Calculated properties

B2GP-PLYP-D3(BJ)//ωB97X-D3(BJ) run on gaseous ReCl, name: rhenium monochloride (remark: a ground state's spin is unsure) finished: spin-state splitting Eel(septet) − Eel(quintet) = 0.05 eV
PBE0-D3(BJ)//ωB97X-D3(BJ) run on gaseous Mn(allyl)2⁻, quintet, anion of: bis(allyl)manganese (remark: a ground state's spin is unsure) finished: spin-state splitting Eel(septet) − Eel(quintet) = 0.15 eV